{"compound": "Ca2HfVO6", "space_group": "C2/m, #12", "method": "r2SCAN+U", "conduction-band effective mass 3° off the bc-plane normal [mₑ]": 0.87, "electron effective mass along the b axis [mₑ]": 1.7, "me* (3° from [001]) [mₑ]": 1.7}
{"compound": "Fr2ZrS3", "space_group": "Cmcm, #63", "method": "r2SCAN+rVV10", "electron effective mass along the c axis [mₑ]": 0.33, "electron effective mass along a [mₑ]": 5.6, "electron effective mass along the b axis [mₑ]": 10}
{"compound": "Rb3NpTi2O8", "space_group": "P-3m1", "method": "DFT (r2SCAN)", "me* in the ab plane [mₑ]": 2.2}
{"compound": "RbGeIO6", "space_group": "P312, #149", "method": "DFT (r2SCAN)", "me* in the ab plane [mₑ]": 0.55, "electron effective mass along the c axis [mₑ]": 1.2}
{"compound": "In3VF6", "space_group": "Pnnm, #58", "method": "r2SCAN+U", "electron effective mass along the c axis [mₑ]": 8.8}
{"compound": "Ba2GaBiO", "space_group": "P21/m, #11", "method": "r2SCAN+rVV10", "electron effective mass along the b axis [mₑ]": 0.11, "conduction-band effective mass at 9° from [10−1] [mₑ]": 0.19, "conduction-band effective mass at 12° from [101] [mₑ]": 0.89}
{"compound": "Tl2Ag2USe4", "space_group": "C2/m", "method": "r2SCAN+rVV10", "electron effective mass along the b axis [mₑ]": 2.6, "conduction-band effective mass at 23° from [101] [mₑ]": 4.0, "conduction-band effective mass at 6° from [10−1] [mₑ]": 5.2}
{"compound": "KMoO2F3", "space_group": "Imma, #74", "method": "DFT (r2SCAN)", "electron effective mass along a [mₑ]": 3.2, "electron effective mass along the b axis [mₑ]": 3.8, "electron effective mass along the c axis [mₑ]": 9.9}
{"compound": "Rb2Li2ThTe4", "space_group": "C2/m", "method": "r2SCAN+rVV10", "electron effective mass along the b axis [mₑ]": 0.42, "electron effective mass along the c axis [mₑ]": 0.55}
{"compound": "BaB2O3(OH)2", "space_group": "P2/c, #13", "method": "DFT (r2SCAN)", "conduction-band effective mass at 20° from [101] [mₑ]": 0.51, "conduction-band effective mass at 9° from [10−1] [mₑ]": 0.59, "electron effective mass along the b axis [mₑ]": 0.60}
{"compound": "Tb2Cu(SO4)2(OH)4", "space_group": "P21/c, #14", "method": "DFT (r2SCAN)", "electron effective mass along the b axis [mₑ]": 3.6, "me* (2° from [001]) [mₑ]": 19}
{"compound": "Na4Y3NpSe8", "space_group": "R-3m, #166", "method": "r2SCAN+rVV10", "me* in the ab plane [mₑ]": 0.50, "electron effective mass along the c axis [mₑ]": 0.74}
{"compound": "C10H10N4O6Zn", "space_group": "P21/c, #14", "method": "r2SCAN+rVV10", "me* (18° from [001]) [mₑ]": 1.8, "conduction-band effective mass 18° off the bc-plane normal [mₑ]": 3.2, "electron effective mass along the b axis [mₑ]": 4.9}
{"compound": "Ba2CrTaSe6", "space_group": "C2/m, #12", "method": "r2SCAN+rVV10", "electron effective mass along the b axis [mₑ]": 0.70, "electron effective mass along a [mₑ]": 1.5, "me* (⊥ ab) [mₑ]": 14}
{"compound": "K2ReBr4Cl2", "space_group": "C2/m, #12", "method": "r2SCAN+rVV10", "effective mass of electrons normal to the (100) plane [mₑ]": 2.0, "electron effective mass along the c axis [mₑ]": 3.1, "electron effective mass along the b axis [mₑ]": 3.1}
{"compound": "C12H10CuN6O3", "space_group": "P-1, #2", "method": "r2SCAN+rVV10", "me* (10° from [001]) [mₑ]": 21}
{"compound": "Cs3Y3ZrS8", "space_group": "R-3m, #166", "method": "r2SCAN+rVV10", "me* in the ab plane [mₑ]": 0.58, "electron effective mass along the c axis [mₑ]": 0.93}
{"compound": "CsNa2TeCl", "space_group": "Cmcm, #63", "method": "r2SCAN+rVV10", "electron effective mass along the c axis [mₑ]": 0.25, "electron effective mass along a [mₑ]": 0.29, "electron effective mass along the b axis [mₑ]": 0.40}
{"compound": "Rb6AlP3", "space_group": "P21/m", "method": "r2SCAN+rVV10", "conduction-band effective mass 11° off the bc-plane normal [mₑ]": 0.24, "me* (11° from [001]) [mₑ]": 0.28, "electron effective mass along the b axis [mₑ]": 0.40}
{"compound": "CsMnS2", "space_group": "C2/c", "method": "r2SCAN+rVV10", "me* (12° from [001]) [mₑ]": 0.56, "conduction-band effective mass 12° off the bc-plane normal [mₑ]": 1.9, "electron effective mass along the b axis [mₑ]": 3.6}
{"compound": "Bi5Ga3Cl12", "space_group": "R-3c, #167", "method": "r2SCAN+rVV10", "me* in the ab plane [mₑ]": 4.9, "electron effective mass along the c axis [mₑ]": 4.8}
{"compound": "SrHfSi3O9", "space_group": "P-6c2, #188", "method": "DFT (r2SCAN)", "me* in the ab plane [mₑ]": 0.54, "electron effective mass along the c axis [mₑ]": 0.53}
{"compound": "C18H4N2O4", "space_group": "P21/c, #14", "method": "r2SCAN+rVV10", "electron effective mass along the b axis [mₑ]": 0.99, "electron effective mass along the c axis [mₑ]": 11}
{"compound": "Hf2ZrGeO8", "space_group": "I-42m, #121", "method": "DFT (r2SCAN)", "me* in the ab plane [mₑ]": 4.2, "electron effective mass along the c axis [mₑ]": 12}
{"compound": "Ba(AsF6)F", "space_group": "P-1, #2", "method": "DFT (r2SCAN)", "electron effective mass me* (13° off the b-axis) [mₑ]": 0.84, "conduction-band effective mass at 26° from [1−1−1] [mₑ]": 1.1, "conduction-band effective mass at 23° from [101] [mₑ]": 1.3}
{"compound": "Bi2CoAlO6", "space_group": "R3, #146", "method": "r2SCAN+U", "me* in the ab plane [mₑ]": 1.1, "electron effective mass along the c axis [mₑ]": 1.1}
{"compound": "Na3V3O8", "space_group": "C2/m, #12", "method": "r2SCAN+U", "electron effective mass along the b axis [mₑ]": 14, "conduction-band effective mass 4° off the bc-plane normal [mₑ]": 33}
{"compound": "KBaBP2O8", "space_group": "Cc, #9", "method": "DFT (r2SCAN)", "me* (14° from [001]) [mₑ]": 0.54, "electron mass transverse to that direction [mₑ]": 0.59}
{"compound": "NaInCr2O8·2H2O", "space_group": "C2/m", "method": "DFT (r2SCAN)", "electron effective mass along the b axis [mₑ]": 3.5, "electron effective mass me* at 7° from the (001) normal [mₑ]": 3.8, "electron effective mass at 7° from the a axis [mₑ]": 5.7}
{"compound": "Ca4PdO6", "space_group": "R-3c, #167", "method": "DFT (r2SCAN)", "me* in the ab plane [mₑ]": 2.4, "electron effective mass along the c axis [mₑ]": 3.2}
{"compound": "Nd3SbO7", "space_group": "Cmcm", "method": "DFT (r2SCAN)", "electron effective mass along a [mₑ]": 0.48, "electron effective mass along the b axis [mₑ]": 0.60, "electron effective mass along the c axis [mₑ]": 0.64}
{"compound": "BeSb2", "space_group": "C2/c", "method": "r2SCAN+rVV10", "conduction-band effective mass at 10° from [101] [mₑ]": 0.27, "conduction-band effective mass at 5° from [10−1] [mₑ]": 0.42, "electron effective mass along the b axis [mₑ]": 0.45}